| Formula | Symmetry | Case | Functional | Remark | Result |
|---|---|---|---|---|---|
| 4H-SiC | P63mc | Cu on Si's site, 4H polytype, charge 0, spin 3/2, on the hexagonal site of Si, about C3v symmetry, nucleus: C with 4 Si at 1.88 to 1.89 Å, 4.75 Å from the atom with the most spin, mean of 3 alike | DD-PBE0 on HSE06 geometries | - | A<sub>iso</sub>(¹³C) 3.76 MHz; ¹³C anisotropic hyperfine parameter b (A∥ = a + 2b) 1.28 MHz; Voronoi spin population of the atom 0.034 electrons |
| the aqueous cleavage of the Hf-O bond of HfF3-OSi(OH)3 (a cluster model of a silicate of Hf) by water | - | 3 further explicit waters, in pure water, hydrolysis | LC-ωPBE-D3(BJ)/SMD//B3LYP-D4 | this method missed its lab check; rough, as its top isn't a saddle; the metal has fewer neighbors than in many solids, so may react far more easily than its film; the metal may hold too few waters; ωB97M-V's barriers on metals are below measured ones; forms with a further bridge, which can be much lower, were left out | Gibbs free energy barrier at 25 °C (largest rise from the reactants or any preceding minimum) 67.4 kJ mol⁻¹; log₁₀(k<sub>TST</sub>/s⁻¹) per bond (pure H₂O, 25 °C) 1.0 |
| Sc in place of one Ni atom 0.2 Å below the Al/Ni-terminated NiAl(110) surface | - | Sc relaxes off the site | BEEF-vdW on rescaled rev-vdW-DF2 geometries | the same calculation in rev-vdW-DF2 missed its lab check on pure metals | reaction energy for substituting Sc for Ni, consuming solid Sc and forming ferromagnetic solid Ni 0.43 eV; segregation energy ΔE<sub>seg</sub> referenced to a like site 4.2 Å beneath the surface (negative values favour this site) -1.44 eV |
| RuSi | Pm-3m | freestanding [100]-oriented nanowire, 0.47 nm in diameter,, 4 atoms/cell, cell formula Ru<sub>2</sub>Si<sub>2</sub> | r²SCAN | - | density of states at the Fermi level 0.691 states/(eV atom) |
| Mo(110) with one in four surface atoms substituted by Zr | - | - | PBEsol | the added element's arrangement is assumed | workfunction 4.38 eV |
| diamond cubic Si | Fd-3m | fluorine in an interstitial position (F<sub>i</sub>), C2-symmetric defect with net charge +1 | RPBE at r2SCAN's lattice | - | average F–Si bond length (2 bonds of the defect F, 64-site supercell, single k-point) 1.779 angstrom |
| a free-standing (112) film of 4 cation layers cut from anatase (I41/amd) TiO2 | - | bare | one-shot HSE06 on r2SCAN+rVV10 orbitals and geometries | this method missed its lab check; the k-mesh can miss a band edge | ionisation energy I from bulk E<sub>v</sub> (mean of top and bottom faces) 8.86 eV |
| V_O containing one H in a-InGaZnO<sub>4</sub> | - | q = +1, d(H–Ga) = 1.61 Å, d(H–Zn) = 1.77 Å, d<sub>min</sub>(H···O) = 2.62 Å | r²SCAN | a learned potential made the glass; this method's wavenumbers just missed their lab check | wavenumber of the stiffest harmonic H mode 1803 cm⁻¹; QTAIM charge of H -0.45 e |
| bare (0001) surface of α-Al<sub>2</sub>O<sub>3</sub> | - | C atom (bonded to H and 2 C) of intact adsorbed pyrrole, adsorption density 0.73 nm⁻² | PBEsol ΔSCF on r2SCAN+rVV10 geometries | - | C 1s XPS peak position on a binding-energy scale zeroed at the adsorbate-free surface's vacuum level and calibrated with one measured line 290.06 eV |
| initially bare α-quartz SiO2(0001), closed by siloxane bridges, after adsorbing 1.4 HCl per nm² | - | 1.44 nm² cell | r2SCAN+rVV10 | a rebuilt layer, which a real surface needn't reach | mean QTAIM (Bader) atomic charge in the starting surface, surface Si subsequently bonded to 1 added Cl 3.35 e; mean net atomic charge (Bader) after modification, surface Si with 1 added Cl neighbors 3.30 e; initial mean bond distance to back-bonded O neighbors, intact bonds, for surface Si that takes up 1 added Cl 1.607 angstrom; d<sub>bb</sub>(Si–O), mean over intact back bonds, after modification, surface Si bonded to 1 added Cl 1.610 angstrom |
| an isolated pair of neutral He and Rh atoms | - | lowest electronic state found, the interaction energy over the bare nuclei's repulsion | scalar-relativistic r2SCAN | not checked against measurements | V(r)/[Z₁Z₂e²/(4πε₀r)] at a separation of 0.07 Å 0.571; V(r)/[Z₁Z₂e²/(4πε₀r)] at a separation of 0.1 Å 0.474; V(r)/[Z₁Z₂e²/(4πε₀r)] at a separation of 0.125 Å 0.409; V(r)/[Z₁Z₂e²/(4πε₀r)] at a separation of 0.15 Å 0.355; V(r)/[Z₁Z₂e²/(4πε₀r)] at a separation of 0.2 Å 0.278; V(r)/[Z₁Z₂e²/(4πε₀r)] at a separation of 0.25 Å 0.226 |
| dissociative ionization of gaseous W(CO)<sub>4</sub>(NH<sub>3</sub>) to W(CO)<sub>3</sub>(NH<sub>3</sub>)⁺ + CO + 2e⁻ by electron impact | - | - | ωB97M-V//ωB97X-D3(BJ) | not checked against measurements; far from the other functionals | 0 K thermochemical limit for the reaction 8.66 eV |
| O vacancy at the 180° domain boundary on the (010) plane in polar Pca2₁ HfO<sub>2</sub> | - | Pbca-type wall (tetragonal X<sub>2</sub>⁻ mode changes sign, polar layers in register), net charge +2, defect at fractional position (0.25, 0.25, 0.25) of the nonpolar parent, O site with CN = 4, wall area 53 Å² per defect, wall migration by the shift-across path (O crosses the cation plane) | PBEsol on r2SCAN+rVV10 geometries | not checked against measurements; uncorrected for its images' field, which can attract the wall | E<sub>a</sub> for the wall step through the defect, easier direction 1.212 eV; activation energy of the single wall step that crosses the defect, taken in the harder direction 1.257 eV; overall energy barrier for the domain wall to pass the defect, easier direction 1.318 eV; overall migration barrier of the domain wall past the defect in the harder direction 1.318 eV |
| Al<sub>3</sub>Zr | I4/mmm | random distribution of interstitial oxygen, Strukturbericht D023, 2.9 defects/100 lattice sites, directional average without thermal displacements | r2SCAN + Kubo-Greenwood on PBEsol geometries | not checked against measurements | residual (zero-temperature) resistivity 84.0 μΩ-cm; residual resistivity per unit defect concentration 29 μΩ cm per % of sites |
| first transition state in the aqueous oxidation of the Si-Si bond of SiH2(OH)-SiH2OH (a cluster model of silicon) by peracetic acid | - | 3 further explicit waters, etchant at 1 mol/L, multistep oxidation; at this point: Si-O forms and 2 H transfers | B3LYP-D4/C-PCM | - | d(Si–Si) for the bond to the leaving group 2.353 angstrom; imaginary-mode frequency ν<sub>i</sub> (magnitude) 526 cm⁻¹; interatomic distance r(Si-O) for the developing bond 2.061 angstrom; bond angle between the attacking and departing groups 91 deg |
| isolated neutral V–Pb atom pair | - | lowest electronic state found, head-on collision, vs. center-of-mass energy | scalar-relativistic ωB97M-V | not checked against measurements; lacks spin-orbit coupling, which matters here | r<sub>min</sub>(E = 1 eV) 2.094 angstrom; r<sub>min</sub>(E = 3 eV) 1.953 angstrom; r<sub>min</sub>(E = 10 eV) 1.719 angstrom; r<sub>min</sub>(E = 30 eV) 1.459 angstrom; r<sub>min</sub>(E = 100 eV) 1.161 angstrom |
| fluorinated β-Ga<sub>2</sub>O<sub>3</sub> (010) surface with an F coverage of 11.6 nm⁻² | - | reaction Ga* + F* + Hhfac(g) → Ga(hfac)* + HF(g) at a top Ga atom (originally bonded to 3 F and 2 O), 1.37 nm² surface cell | ωB97M-V//r2SCAN+rVV10 | not checked against measurements; a state may be metastable; the surface is metastable, as it has a lower form | energy of reaction for ligand uptake -0.74 eV |
| dissociation of adsorbed SiHF<sub>2</sub> into SiF<sub>2</sub>* and H* on Si-terminated NbSi<sub>2</sub>(10-12) | - | - | r2SCAN+rVV10//rev-vdW-DF2 | the same calculation in rev-vdW-DF2 missed its lab check | barrier height from the adsorbed reactant to the transition state 0.25 eV |
| the gas-phase reaction Ta(NtBu)(NEt2)3 → Ta(NtBu)(NHEt)(NEt2)2 + C2H4 | - | - | transition-state theory on r2SCAN-D4//PBE0-D3(BJ) | not checked against measurements | log10 of the high-pressure-limit rate constant in s⁻¹ at 200 °C -16.6; log10 of the high-pressure-limit rate constant in s⁻¹ at 300 °C -11.3; log10 of the high-pressure-limit rate constant in s⁻¹ at 400 °C -7.6 |
| In diffusion in bulk fcc Cu | - | - | RPBE | the same calculation in r2SCAN missed its lab check | energy of substitutional In above the most favourable In configuration there 0.00 eV; excess energy of the In_Cu–V_Cu defect complex over the most favorable In state there 0.75 eV |
| orthorhombic (Pca2_1) HfO<sub>2</sub>(001) ferroelectric capacitor with Ta(110) electrodes at zero bias | - | 8-cation-plane slab, tantalum in the bcc structure strained in plane to fit the ferroelectric, abrupt interfaces, no domain walls, polarization taken relative to the cubic CaF2-type phase | LDA on r2SCAN+rVV10 geometries | the same calculation in r2SCAN+rVV10 missed its lab check; includes any change in the interface's bonding | electron barrier change ΔΦ<sub>n</sub> upon polarization switching (away from the electrode minus toward it) -0.45 eV |
| H-passivated Ge(110) surface with one H bonded to each top-layer Ge | - | band of the Ge-H stretch of GeH bonded to three Ge (12 modes per cell), cell area 1.4 nm² | r2SCAN+rVV10 | not checked against measurements; this method's intensities are noisy on Si and Ge, and weak ones by twofold or more | per-cell infrared absorption intensity for light polarized normal to the surface 200 km/mol |
| single Br_Si defect 0.4 Å beneath the Si-terminated TaSi<sub>2</sub>(10-12) surface | - | Br moves off-site on relaxation | BEEF-vdW on rescaled rev-vdW-DF2 geometries | the same calculation in rev-vdW-DF2 missed its lab check on pure metals | Br-for-Si substitutional energy with μ(Br) = E(HBr, gas) − ½E(H<sub>2</sub>, gas) and μ(Si) = E(solid Si) per atom -1.06 eV; segregation energy ΔE<sub>seg</sub> referenced to a like site 4.2 Å beneath the surface (negative values favour this site) -4.83 eV |
| reaction AgO(g) → Ag(g) + O(g) | - | - | B2GP-PLYP-D3(BJ)//ωB97X-D3(BJ) | not checked against measurements | BDE at 0 K 1.85 eV |
| Ta | Im-3m | freestanding [110]-oriented nanowire, 0.83 nm in diameter,, temperature 300 K, axial current flow, 14 atoms in the 1D unit cell | PBEsol + non-self-consistent spin-orbit coupling on rescaled r2SCAN geometries | not checked against measurements; functionals differ widely on its moments | ballistic conductance G<sub>b</sub> 4.48 G₀; Sharvin conductance per unit cross section G<sub>Sh</sub>/A 0.651 ×10¹⁵ S/m²; ballistic conductance per area normalized to the bulk value 0.361; fraction of bulk conductivity at the same constant scattering time 0.148 |
| pristine Ru(0001) against a methylated amorphous SiO<sub>2</sub> model of SiOCH bearing 2.8 Si-CH<sub>3</sub> and 1.4 OH groups per nm² | - | initial uptake of (1-ethyl-1,4-cyclohexadiene)(ethylbenzene)ruthenium after the inhibitor butylphosphonic acid (100 Pa; a full layer wherever it stays), precursor partial pressure 10 Pa | transition-state theory on rev-vdW-DF2//r2SCAN+rVV10 (no better than guessing on published processes) | this method missed its lab check on sticking probabilities; first steps on ideal surfaces, not a film's selectivity; one patch of a glass that a learned potential made; the limits are for a further step that takes 1 s or no time; the slab may have a lower form; this approach missed its lab check on selectivity; uptake on Ru(0001) may be too low; uptake on SiOCH may be too low | lower limit of log_10[R<sub>uptake</sub>(Ru(0001))/R<sub>uptake</sub>(SiOCH)] at 150 °C -61.5; lower limit of log_10[R<sub>uptake</sub>(Ru(0001))/R<sub>uptake</sub>(SiOCH)] at 250 °C -49.3; upper bound for the uptake rate on Ru(0001) relative to that on SiOCH, as log10, at 150 °C -57.4; upper bound for the uptake rate on Ru(0001) relative to that on SiOCH, as log10, at 250 °C -43.4 |
| amorphous Ga-Zn oxide (Ga:Zn = 1:1) | - | O atom (neighbours Ga at 1.90 Å (which has 3 O), Zn at 1.96 Å (4 O), Zn at 1.97 Å (4 O), Zn at 2.13 Å (3 O); 2.84 Å from the defect) at an O vacancy holding one H (charge 0; as H on metal; the missing O was bonded to 2 Ga and 2 Zn; nearest metals Ga at 1.6 Å, Ga at 1.7 Å, Zn at 2.1 Å, Zn at 2.4 Å and Zn at 2.9 Å) | LAK on r2SCAN geometries | not checked against measurements; a learned potential made the glass; this form is never the stable one in HSE06 | A<sub>iso</sub>(¹⁷O) -108 MHz; principal ¹⁷O hyperfine coupling constant of smallest magnitude -95.0 MHz; ¹⁷O hyperfine coupling A<sub>yy</sub> (intermediate-magnitude principal value) -95.0 MHz; largest-magnitude principal value of the ¹⁷O hyperfine tensor -135 MHz |
| splitting of surface-bound MoO(NH)Cl<sub>3</sub> into surface-bound MoONCl<sub>3</sub> and one hydrogen adatom on the (001) face of beta-Mo<sub>2</sub>N terminated by molybdenum and nitrogen | - | - | r2SCAN+rVV10//rev-vdW-DF2 | the same calculation in rev-vdW-DF2 missed its lab check; a much lower path may exist | barrier height from the adsorbed reactant to the transition state 1.96 eV |
| Ru(0001) with N at the transition state for inward diffusion | - | the most weakly bound atom of an adsorbed layer of 5.2 N atoms/nm² (3 per cell), with the others left on the surface, between its most stable site up to 2.15 Å deep and that 2.15 to 4.3 Å deep | rev-vdW-DF2 | - | lower of the two N vibrational frequencies perpendicular to the path (host atoms fixed) 776 cm⁻¹; ν<sub>⊥</sub>(N) (higher of two modes perpendicular to the path, fixed host) 783 cm⁻¹ |
| manganese-doped HfO<sub>2</sub>, monoclinic P21/c polymorph, 9.38% cation-site substitution, 4.69% of O sites vacant as compensation | - | cell and ions relaxed to zero stress, single Hf<sub>29</sub>Mn<sub>3</sub>O<sub>61</sub> SQS cell | LDA | - | tr(ε^S)/3 (static, relative) 17.0; smallest principal component of the clamped static dielectric tensor 15.0; intermediate principal clamped static permittivity ε^S 17.7; largest principal static relative permittivity ε^S 18.3 |
| amorphous In-Ga-Zn oxide (In:Ga:Zn = 4:2:3) | - | In atom (bonded to 4 O; to 5 O without the defect; 2.93 Å from the defect) at an O vacancy holding one H (charge +1; as H on metal; the missing O was bonded to 2 In and 1 Ga; nearest metals Ga at 1.6 Å, In at 2.1 Å, In at 2.9 Å, In at 3.1 Å and Ga at 3.2 Å) | HSE06 on r2SCAN geometries | such values missed their lab check, which had only other elements; a learned potential made the glass | nuclear quadrupole interaction constant C_Q(¹¹⁵In) 269 MHz |
| reaction of SnCl<sub>4</sub> with N<sub>2</sub>H<sub>4</sub> to form Sn(NH<sub>2</sub>NH)Cl<sub>3</sub> and HCl in the gas phase | - | - | r2SCAN-D4//ωB97X-D3(BJ) | the same calculation in ωB97M-V missed its lab check on activation energies; the saddle lies below the separated products | ΔH‡ (298 K, singlet path, vs. separated reactants) 32.7 kJ mol⁻¹ |